Simulation summary

Formula, Space group, Case, Functional, Result, lab value
alpha-cristobalite germanium dioxide, -, (100) in-plane biaxial strain of -1.5%, revTPSS, computed band gap 3.75 eV, "unstrained GeO2 (rutile, P42/mnm): optical gap = 5.35 eV (direct-allowed transition)"
Ca2ThTe3S, Amm2, -, DFT (r2SCAN), mean electronic relative permittivity 5.840; long-wavelength refractive index (mean over directions) 2.417, -